crystal  space group  functional  remark  calculated band gap E_g [eV]  observed
CuTbB5O10  Ibam  HSE06  4f levels left out  4.38  -
Ag2Au2Sn  P4/mbm  HSE06  -  0.00  -
AlCu2Br6  Ibam  r²SCAN+rVV10  -  0.00  -
NiMnSrP2  I-4m2  HSE06  -  0.00  -
ordered inverse spinel dizinc stannate  P4_122  HSE06  -  3.26  -
CoAg2F6  P2_1/c  HSE06  -  0.83  -
NpCdBiO6  P-31c  HSE06  -  2.01  -
C15H13Cl2NO2  P-1  HSE06  -  3.99  -
UBi2Tl2Se6  C2/m  HSE06  -  1.94  -
GdBCO (Gd-123)  -  r²SCAN  -  0.00  -
ZnBeS2  Pna21  HSE06  -  4.66  -
C16H20CoMo6N6O22  P-1  HSE06  -  2.98  -
C14H14Au2Cl2FeO2  P-1  r²SCAN+rVV10  -  1.93  -
Ga2TlRbI4  P2/m  HSE06  -  2.53  -
Ti2MnF9  C2/m  HSE06  -  0.00  -
Ga2Ca3  P4/mbm  r²SCAN  -  0.00  -
Pt3Sr3Si  C2/m  r²SCAN  -  0.00  -
Sr3CoInO6  R-3c  GW (G0W0@r²SCAN)  -  3.45  -
CuPtCa3  Pmmn  r²SCAN  -  0.00  -
Ti2LiO4  C2/m  HSE06  -  1.46  -
C16H11NOS2  P-1  HSE06  -  3.33  -
PdTl2F6  P-3m1  HSE06  -  3.07  -
LiMn2TiO6  P1  r²SCAN+U  -  0.31  -
GeAsSe  Pnna  GW (G0W0@r²SCAN)  -  2.54  -
CrGeON  P4/nmm  HSE06  -  0.00  -
FePS  P2_1/c  GW (G0W0@r²SCAN)  -  0.87  band gap = 0.25 eV (arsenopyrite type, ceramic, thermal gap, from resistivity above 500 K, resistivity vs temperature)
Ba2PtCuAl4  Amm2  r²SCAN  -  0.00  -
Sr2GaSiP  P21/m  HSE06  -  0.44  -
WO3 (tungstia)  Im-3  GW (G0W0@r²SCAN)  -  1.89  WO3 (phase not stated): band gap = 2.8 eV (orthorhombic)
HgLiCsF4  P2_1/m  HSE06  -  4.53  -
AlRhMnTi  I-4m2  r²SCAN  -  0.13  -
C13H15N3O2  P-1  HSE06  -  3.35  -